According to transition-state theory on ωB97M-V//r2SCAN+rVV10, the reaction O-H* + Hf(NMe2)4 → O-Hf(NMe2)3* + HNMe2 (Hf(NMe2)4 = tetrakis(dimethylamido)hafnium) on m-ZrO2(-111) hydroxylated with 4.5 bridging OH nm⁻² (surface cell area 1.33 nm², p = 10 Pa) (remark: r2SCAN+rVV10 missed its lab check on sticking probabilities; includes a rearrangement of the surface) has a log10 of the net rate per site in s⁻¹, ignoring competing reactions (150 °C) of 4.1, a log10 of the net rate per site in s⁻¹, ignoring competing reactions (250 °C) of 4.1, a log10 of the net rate per site in s⁻¹, ignoring competing reactions (350 °C) of 4.0 and a log10 of the net rate per site in s⁻¹, ignoring competing reactions (450 °C) of 4.0.

At the RPBE//r2SCAN+rVV10 level, the reaction O-Hf(NEtMe)3* + H2O → O-Hf(NEtMe)2(OH)* + HNEtMe (co-reactant's ligand exchange; following O-H* + Hf(NEtMe)4 → O-Hf(NEtMe)3* + HNEtMe; the grafted Hf is bonded to two O and one OH of the surface) on hydroxylated m-HfO2(001), OH_br density = 7.6 nm⁻² (br = bridging) (1.06 nm² supercell) (remark: r2SCAN+rVV10 missed its lab check on barriers; a higher saddle may lie on the way; the barrier may be largely the molecule's release from another site) shows an activation barrier (from the adsorbed state) of 1.32 eV, a transition-state energy (relative to the separated reactants) of 1.06 eV and a reverse barrier (from the adsorbed products) of 0.98 eV.

According to ωB97M-V//r2SCAN+rVV10, the etch step (*O)2SiF(OH) + HCl(g) → (*O)SiClF(OH) + *OH (HCl breaking the Si-O back bond) on OH-covered SiO2 (0001) surface (α-quartz model) with 9.7 silanediol-type hydroxyls per nm², counted as OH (1.44 nm² supercell) (remark: r2SCAN+rVV10 missed its lab check on barriers; a higher saddle may lie on the way; the saddle covers only part of the step) has an activation barrier (from the adsorbed state) of 1.68 eV, a transition-state energy (relative to the separated reactants) of 1.46 eV, a reverse barrier of 0.68 eV and an overall barrier (largest rise from any state to a later one) of 1.68 eV.

According to r2SCAN, H_i in a-Ga-Zn-O (Ga:Zn = 5:1) (-1 charge state, H–Ga and H–Zn bond lengths 1.60 and 2.05 Å, shortest H···O distance 2.47 Å) (remark: a learned potential made the glass; this method's wavenumbers just missed their lab check) has a highest harmonic wavenumber of H of 1736 cm-1 and a Bader charge of H of -0.42 e.

According to HSE06 on r2SCAN geometries, an O atom (bonded to 1 In, 1 Ga and 1 Zn; 2.95 Å from the defect) at an O vacancy holding one H (charge +1; as H on metal; the missing O was bonded to 3 In; nearest metals In at 2.0 Å, In at 2.1 Å, In at 2.3 Å, Zn at 3.1 Å and In at 3.1 Å) in a-InGaZnO4 (remark: such values missed their lab check; a learned potential made the glass) has a quadrupole coupling C_Q of ¹⁷O of 4.64 MHz.

According to rev-vdW-DF2, the reaction CCCHCC* → CHCC* + C2* on Sc/Si-terminated ScSi(010) (axes c < a < b) has a C-C distance in the transition state (breaking bond) of 1.84 Å, a magnitude of the transition state's imaginary frequency (rigid slab) of 318 cm-1, a net Bader charge on the adsorbate in the transition state of -3.67 e and a zero-point correction to the forward barrier of -0.09 eV.

At the r2SCAN+rVV10 level, CO2 on a β-Si3N4(0001) substrate with NH2 and NH areal densities of 6.0 and 6.0 nm⁻², respectively (non-dissociative adsorption, θ = 0.67 nm⁻²) (remark: not checked against measurements) shows an adsorption energy (negative if bound) of -0.29 eV.

According to PBEsol, Ag at the Σ11 (332)[1-10] symmetric tilt grain boundary in bcc Mo (solute coverage of one atom per 0.93 nm²) (remark: only its sign in r2SCAN was checked against measurements) has a Rice-Wang change in the work of separation per solute atom (negative if embrittling) (solute at its most stable site on either fracture surface) of -1.29 eV.

At the r2SCAN level, interstitial N at the asymmetric 70° grain boundary (10 -6 -4 1)/(8 -6 -2 -9) in hcp Ru (site ranked 2 of 130 from the most stable by a learned potential, 0.99 solute atoms per nm²) shows a shortest N-Ru distance of 1.96 Å, a Bader charge of the N solute of -1.04 e and a Voronoi volume of the N solute of 10.3 Å³.

According to rev-vdW-DF2, the reaction HfHCl* → HfH* + Cl* on Hf/N-terminated HfN(100) (remark: the program warned about an electronic state) has a Hf-Cl distance in the transition state (breaking bond) of 3.92 Å, a magnitude of the transition state's imaginary frequency (rigid slab) of 40 cm-1, a net Bader charge on the adsorbate in the transition state of -0.68 e and a zero-point correction to the forward barrier of -0.01 eV.

According to B2GP-PLYP-D3(BJ)//ωB97X-D3(BJ), the gas-phase ion-pair formation e⁻ + TiCp2Cl2 → TiCp2Cl⁺ + Cl⁻ + e⁻ (remark: not checked against measurements) has a thermochemical threshold energy at 0 K of 6.43 eV.

According to PBEsol on HSE06 geometries, the complex formed by a Ti atom occupying a Si lattice site and a vacancy on the Si sublattice in 4H-SiC (4H polytype, charge -3, spin 1/2, on the hexagonal site of Si and the quasi-cubic site of Si, about C1 symmetry, nucleus: Si with 4 C at 1.83 to 1.91 Å, 1.83 Å from the atom with the most spin, the higher in isotropic coupling's size of 2 such) (remark: the isotropic part lacks core polarization) has an isotropic ²⁹Si hyperfine coupling a of 22.5 MHz and an axial ²⁹Si hyperfine coupling b (A∥ = a + 2b) of 0.42 MHz.

At the r2SCAN ΔSCF on r2SCAN+rVV10 geometries level, a C atom (bonded to O and Co; C-O 1.15 Å, C-Co 1.73 Å) of intact adsorbed CoCp(CO)2 on F-terminated amorphous Al2O3 (7.2 F nm⁻²) (coverage 0.90 × 10¹⁴ cm⁻²) (remark: not checked against measurements; one small patch, and a learned potential made the glass; the surface is metastable, as it has a lower form; a bond of the surface opens) shows a core-level C 1s binding-energy shift (relative to C bonded to O and Co in gaseous CoCp(CO)2) of 0.67 eV, an initial-state part of the C 1s shift (relative to C bonded to O and Co in gaseous CoCp(CO)2) of 1.39 eV and a final-state (screening) part of the C 1s shift (relative to C bonded to O and Co in gaseous CoCp(CO)2) of -0.72 eV.

According to r2SCAN with HSE06 band edges, O on F's site in CaF2 [Fm-3m] (in the growth that favours it most, with chemical potentials relative to the elements of -1.1 eV for O and -3.7 eV for F) (remark: not checked against measurements) has a formation energy with Fermi level at valence band top (charge +2) of -1.03 eV, a formation energy with Fermi level at valence band top (charge +1) of -0.35 eV, a formation energy with Fermi level at valence band top (charge 0) of 1.71 eV, a formation energy with Fermi level at valence band top (charge -1) of 5.88 eV and a formation energy with Fermi level in mid gap of 1.16 eV.

At the LDA level, Gd-doped wurtzite GaN with Gd on 16.7% of cation sites ((0001) film, +3% epitaxial strain, one Ga40Gd8N48 SQS supercell) (remark: not checked against measurements) shows a static permittivity perpendicular to c (at fixed strain) of 11.98 and a static permittivity along c (at fixed strain) of 14.14.

According to r2SCAN ΔSCF on r2SCAN+rVV10 geometries, an N atom (bonded to 2 H and C, and to Si of the surface) of intact adsorbed MeNH2 on clean CoSi2(111) surface with Si–Co–Si trilayer termination (coverage 0.91 × 10¹⁴ cm⁻²) (remark: its lab check passed, but had no case like this) has a core-level N 1s binding energy (from the Fermi level, calibrated to one measured line) of 400.94 eV.

According to r2SCAN+rVV10, Si2Cl6 adsorbed on Si(111), with one CH3 on each top Si atom (coverage 0.87 per nm², intact) has a net Bader charge on the adsorbate of -0.01 e and a vacuum level shift on adsorption of 0.00 eV.

According to transition-state theory on CCSD(T)//PBE0-D3(BJ), the gas-phase reaction AsH2(NMe2) → AsH3 + MeN=CH2 (remark: not checked against measurements) has a log10 of the high-pressure rate constant in s⁻¹ (200 °C) of -24.3, a log10 of the high-pressure rate constant in s⁻¹ (300 °C) of -17.7 and a log10 of the high-pressure rate constant in s⁻¹ (400 °C) of -13.1.

At the one-shot HSE06 on r2SCAN+rVV10 orbitals and geometries level, an isolated slab with 5 metal-atom layers built from bulk ferroelectric Pca21 Hf0.5Zr0.5O2 in the (111) orientation (+1.5% in-plane biaxial strain, no adsorbates, polar axis along [001], Hf and Zr on alternating planes) (remark: not checked against measurements) shows an energy of the equally strained crystal that it was cut from relative to the bulk monoclinic (P21/c) phase without strain of 82.1 meV per cation.

According to ωB97M-V without VV10//ωB97X-D3(BJ), gaseous Ta(NMe2)3 (name: tris(dimethylamido)tantalum) has a dipole moment of 0.00 D.

According to ωB97X-D3(BJ), gaseous As(NMe2)3 (name: tris(dimethylamino)arsine) has a shortest As-N distance (center to ligand) of 1.836 Å, a longest As-N distance (center to ligand) of 1.860 Å, a smallest N-As-N angle of 95 degrees and a largest N-As-N angle of 108 degrees.